At the PBE level, anatase-type zirconia (110) in I41/amd, No. 141 (7.1 Å film) (remark: doubtful: it includes the strain energy of another functional's geometry) shows a surface energy σ of 1.54 J m-2. Experimentally, ZrO2 (amorphous) has a mean surface energy of 0.7 J/m² (surface enthalpy, derived from calorimetric data).
At the PBE+D3(BJ) level, SnSeS in P1 (remark: doubtful) shows an average electron effective mass of 0.32 m0.
According to PBEsol, AgS (010) in C2/c, No. 15 (6.4 Å film) has a mean nearest-neighbor separation of 2.461 Å, a slab thickness d between the centres of the outermost atoms of 3.755 Å and a minimum distance between any two atoms of 2.459 Å.
At the PBE+D3(BJ) level, Ca2PbSnO6 in C2/m shows a heat of formation of -2.02 eV per atom.
According to optB88-vdW, AlSb in R-3m has a calculated band gap of 0.00 eV. Experimentally, AlSb (F-43m) has a band gap of 1.62 eV (300 K).
According to PBE0, Sc3AlO6 in R3, No. 146 (remark: doubtful: it includes the strain energy of another functional's geometry) has a ΔE_mix vs. R-3c Sc2O3 and R-3c Al2O3 of 40.90 meV/atom.
At the PBE level, anti-NiAs-type niobium nitride (10-10) (7.7 Å film) shows a vacuum work function of 3.08 eV. Experimentally, NbN (phase not stated) has a work function of 3.92 eV.
According to PBE, ordered Ba0.5Sr0.5HfO3 in Cmmm, No. 65 has a Debye temperature (elastic) of 473.2 K.